Computed values

- a-InGaZnO4 at a low density of 5.24 g/cm³, Zn atom (neighbours O at 1.93, 2.03 and 2.05 Å; H at 1.69 Å; nearest metal Zn at 3.06 Å; 1.69 Å from the defect) at interstitial H (charge -1; as H on metal; nearest metals Zn at 1.7 Å, Zn at 1.8 Å, In at 3.1 Å, In at 3.4 Å and Zn at 3.7 Å): LAK ΔSCF on r2SCAN geometries (remark: not checked against measurements; a learned potential made the glass; the structure isn't a minimum in HSE06; usually not the lowest form at this charge; includes a lasting rearrangement of the glass; without the cell's charged background, about 0.2 eV higher per unit of positive charge) Zn 2p core-level binding energy shift relative to the Zn average in the defect-free film 0.40 eV
- HfSiO4 [I41/amd], interstitial W: r2SCAN meta-GGA (remark: the spin is unsure; a lower state may be missing) N_unpaired (q = -1) 1, N_unpaired (q = -2) 0.0, N_unpaired (q = -4) 0.0, local magnetic moment on the W atom in charge state +5, within its PAW sphere 0.78 μB, local magnetic moment on the W atom in charge state +3, within its PAW sphere 2.25 μB, local magnetic moment on the W atom in charge state +2, within its PAW sphere 1.62 μB
- ZnO, Zn-site Ru, lowest-energy structure taken separately for each charge: HSE06 hybrid DFT (remark: not checked against measurements) thermodynamic transition level ε(+2/+1) relative to the valence band maximum at a hydrostatic volumetric strain of -1.5% 1.605 eV, thermodynamic transition level ε(+2/+1) relative to the valence band maximum at a hydrostatic volumetric strain of +1.5% 1.661 eV, ε(+2/+1) − E_VBM at -2% biaxial (001) strain 1.491 eV, ε(+2/+1) − E_VBM at +2% biaxial (001) strain 1.767 eV, thermodynamic transition level (+2/+1) relative to the valence band maximum, uniaxial stress along [100] giving -1% strain, energetically preferred orientation 1.594 eV, thermodynamic transition level (+2/+1) relative to the valence band maximum, uniaxial stress along [100] giving +1% strain, energetically preferred orientation 1.633 eV
- a-HfO2 with a surface OH coverage of 6.7 per nm², reaction O-H* + Hf(MeCp)2Me(OMe) → O-Hf(MeCp)2(OMe)* + CH4 (Hf(MeCp)2Me(OMe) = methoxo(methyl)bis(methylcyclopentadienyl)hafnium) at a full inhibitor layer of butylphosphonic acid (bound by BuPO3H2 + OH* → PC4H10O3* + H2O; 3.3 per nm²), less one molecule per cell,, 1.19 nm² supercell, gas pressure 10 Pa: transition-state theory on optB88-vdW//r2SCAN+rVV10 (remark: not checked against measurements; a product has no bond to the surface, and might desorb; a surface atom is drawn up, over an unknown barrier; an unconfirmed saddle; one patch of a glass that a learned potential made; with estimated vibrations) log10 of the back-reaction rate constant in s⁻¹ at 250 °C 0.9
- *PH2 → *PH + *H over Rh(111): optB88-vdW//rev-vdW-DF2 (remark: the same calculation in rev-vdW-DF2 missed its lab check; the saddle is mainly another motion than the bond's breaking) activation energy (Ea) relative to the adsorbed reactant state 0.12 eV
- (0001)-oriented α-Al2O3 with a hydroxylated surface, 15.3 bridge-bonded OH per nm², reaction O-H* + Si2Cl6 → O-Si(SiCl3)Cl2* + HCl (first ligand exchange; SiCl3 = trichlorosilyl), 1.37 nm² surface cell: HSE06-D3(BJ)//r2SCAN+rVV10 (remark: not checked against measurements; that state lies past the path's highest saddle) energy of adsorption before reaction, with negative values for bound states -0.86 eV
- clean W(110), reaction Hf(NMe2)4 → Hf(NMe2)3* + NMe2* (Hf(NMe2)4 = tetrakis(dimethylamido)hafnium) at a full inhibitor layer of diethyl sulfide (bound by Et2S → C2H5S* + C2H5*; 2.7 per nm²), 1.48 nm² supercell: rev-vdW-DF2//r2SCAN+rVV10 (remark: not checked against measurements; the inhibitors move aside, over an unknown barrier) ETS − E(separated reactants) 1.95 eV, reaction barrier from the adsorbed state 2.58 eV, ΔE‡ shift of the TS level by the inhibitor (inhibited − uninhibited, best site on each) 4.95 eV, reaction energy to the adsorbed products, relative to the separated reactants 1.34 eV
- one Cd atom on defect-free freestanding single-layer 1H-WSe2, TS for passing through the sheet: r2SCAN+rVV10 E_def(sheet) 6.55 eV
- adsorbed CH3CH(CH3)NCCH2 on Si-terminated NiSi2(111): r2SCAN+rVV10//rev-vdW-DF2 (remark: the same calculation in rev-vdW-DF2 missed its lab check on binding energies) harmonic Gibbs free energy of adsorption at 10 Pa and 200 °C -0.97 eV, harmonic Gibbs free energy of adsorption at 10 Pa and 300 °C -0.66 eV, harmonic Gibbs free energy of adsorption at 10 Pa and 400 °C -0.35 eV
- silver at the coincidence interface joining Cu(111) to bcc Ta(110), areal solute density 1/0.78 nm⁻², commensurate 14:10 surface cells, θ = 10.2°, ε(Ta) = 3.1%, -2.7%: RPBE (remark: the same calculation in r2SCAN missed its lab check; an idealized interface, with no sites tried inside the Ta; the conductor would break within itself first) solute-induced change in the work of separation per solute atom in the Rice-Wang model, solute on the Cu side after fracture (negative = embrittling) -0.28 eV
- amorphous RuO2 film on Ru(0001) bearing 3.8 OH/nm² (model of the native oxide on Ru), reaction BuPO3H2 → O2P(OH)Bu* + H* (by O-H scission; BuPO3H2 = butylphosphonic acid), 1.57 nm² supercell, gas pressure 10 Pa: transition-state theory on optB88-vdW//r2SCAN+rVV10 (remark: r2SCAN+rVV10 missed its lab check on sticking probabilities; a lower path may exist; a lower, reacted state exists; a structure isn't fully relaxed; its electronic state is in doubt; one patch of a glass that a learned potential made; the product can fall back, so it assumes a further step that takes 1 s) base-10 logarithm of the per-site net rate in s⁻¹ at 150 °C, assuming no competing reactions -3.4, base-10 logarithm of the per-site net rate in s⁻¹ at 250 °C, assuming no competing reactions -2.9, base-10 logarithm of the per-site net rate in s⁻¹ at 350 °C, assuming no competing reactions -2.9, base-10 logarithm of the per-site net rate in s⁻¹ at 450 °C, assuming no competing reactions -4.7
- organosilicate glass (SiCOH) with two methyl groups to three Si (modelled as Si27C18O45H54), reaction Si-CH3 + HF → Si-F + CH4 of one molecule with one Si-CH3 bond, at one 1.83 Å bond picked for a low transition state, with the attacked Si bonded to 3 O and 1 C, and the leaving C to 3 H and 1 Si at angles of 110°, 111° and 113° to the bond: r2SCAN+rVV10 (remark: this method missed its lab check on reaction energies; the glass is a bond-switching model) final-state energy relative to the free reactant molecule and pristine glass (by-product in the gas phase, negative if exoergic) -1.56 eV
- cubic rocksalt (B1) AlN with magnesium and hafnium substituting 16.7% and 16.7% of the cations, respectively, zero external stress, random alloy modelled by one Al32Mg8Hf8N48 SQS: r2SCAN+rVV10 (remark: not checked against measurements) a lattice parameter 4.195 Å
- aqueous conversion of [Ti(C3H3O4)2(OH)2(H2O)] (distorted octahedral, singlet, ligand bound by 3 carboxyl O, protonated at carboxyl O ×2) to [Ti(C3H2O4)(C3H3O4)(OH)(H2O)2] (octahedral, singlet, ligand bound by 3 carboxyl O, protonated at carboxyl O), balanced by liquid water; ligand, in any protonation state: malonate: r2SCAN-D4/SMD//B3LYP-D4 with no outer waters (remark: not checked against measurements) ΔG°(25 °C) 2.0 kJ mol⁻¹
- non-crystalline Ga-Zn oxide of metal composition Ga:Zn = 1:1, O vacancy (charge +1; the missing O was bonded to 2 Ga and 1 Zn; nearest metals Ga at 1.8 Å, Zn at 2.2 Å, Ga at 2.9 Å, Zn at 2.9 Å and Ga at 3.2 Å): r2SCAN meta-GGA (remark: not checked against measurements; a learned potential made the glass; this form is never the stable one in HSE06) root-mean-square width of the entire electron spin resonance spectrum arising from indium, gallium and hydrogen hyperfine interactions 107.3 mT, standard deviation of the full EPR spectrum due to In, Ga and H hyperfine splittings excluding the largest-contributing nucleus 2.2 mT, participation ratio (PR) of the spin density as a fraction of a roughly 160-atom cell 0.028
- CH3Cl adsorbed on the (010) surface of ScSi with mixed Sc/Si termination (lattice parameters c < a < b): rev-vdW-DF2 (remark: the program warned about an electronic state) vibrational zero-point energy change accompanying adsorption 0.02 eV, net adsorbate charge (Bader partitioning of the electron density) -0.11 e, work-function difference between the surface with and without the adsorbate, one adsorbate per 1.16 nm² -0.33 eV, highest adsorbate normal-mode frequency (harmonic approximation) 3079 cm⁻¹
- reaction Ta((CH3)3CN)N* → TaN* + (CH3)3CN* on N-terminated ε-TaN(10-11): harmonic transition-state theory on optB88-vdW//rev-vdW-DF2 (remark: the same calculation in rev-vdW-DF2 missed its lab check on barriers; no saddle, and the path may rise further) log10 kf(200 °C) in s⁻¹ -0.1, log10 kf(300 °C) in s⁻¹ 2.0, log10 kf(400 °C) in s⁻¹ 3.5, common logarithm of the rate constant of the back reaction in s⁻¹ per site, at 300 °C and unit coverages -0.3
- pair of neutral Sc and Ru atoms in vacuum, energy: CM frame, scattering: classical, potential: repulsive part, state: lowest found: scalar-relativistic CCSD(T) (remark: not checked against measurements; less sure, as one determinant describes the pair poorly) momentum-transfer cross section at 100 eV 3.64 Å², momentum-transfer cross section at 300 eV 2.37 Å², momentum-transfer cross section at 1000 eV 1.33 Å², momentum-transfer cross section at 3000 eV 0.671 Å²
- Al6Re [Cmcm], Re antisite on the Al site, site of multiplicity 8 and site symmetry m..: RPBE + dilute-defect thermodynamics with r2SCAN vibrations (remark: not checked against measurements) log10 of the equilibrium defect site fraction (per lattice site) at 400 °C, on-stoichiometry -12.2, log10 ceq (per lattice site) at 400 °C, Al-rich by 0.2 at.% -19.2, log10 ceq (per lattice site) at 400 °C, Re-rich by 0.2 at.% -2.7
- cubic BP, B-site Be: r2SCAN with HSE06 band edges (remark: may be too deep; only probably shallow; this method missed its lab check) ε(0/1-) − Ev 0.21 eV, Ec − ε(0/1-) 1.75 eV
- the aqueous half-reaction [Ce(HO2)2(H2O)5]²⁺ + e⁻ ⇌ [Ce(HO2)2(H2O)5]⁺, ligand, in any protonation state: peroxide: PBE0-D3(BJ)/SMD//B3LYP-D4 with 12 explicit outer waters (remark: the method's mean absolute error on like measurements is 0.19 V) standard reduction potential vs. SHE 1.10 V
- hydroxylated α-quartz SiO2(0001) surface with a geminal silanol density of 9.7 OH/nm², etch step (*O)2SiF2 + HF(g) + HF(g) → (*O)SiF3 + *OH + HF(g) (HF breaking the Si-O back bond, with a second HF as the proton's relay), 1.44 nm² surface cell: r2SCAN+rVV10 (remark: the saddle covers only a later part of the step) lower bound on the imaginary frequency of the first-order saddle point 57 cm⁻¹
- clean RuAl(110) surface, surface Ru atom (bonded to 6 Al and 4 Ru, and to Cl of the adsorbate; 0.2 Å above the adsorbate-free surface's top heavy atom; one of 4 alike) beside intact adsorbed WCl5, adsorbate coverage of 1.00 per nm²: RPBE ΔSCF on r2SCAN+rVV10 geometries (remark: its lab check passed, but had no case like this; its calibration, in a metal, may not carry over; at best metastable, as a reacted form is lower) binding energy of the Ru 3d5/2 photoemission line (zero at the Fermi level, calibrated using one measured line) 278.93 eV
- wurtzite-structure AlN with 4.17% of its cation sites occupied by B, (0001) film, in-plane biaxial strain +2%, a single quasi-random Al46B2N48 configuration, best (lowest) unconstrained path found for reversing P in 48 f.u.: r2SCAN meta-GGA (remark: not checked against measurements) ferroelectric switching energy barrier 76.5 meV per formula unit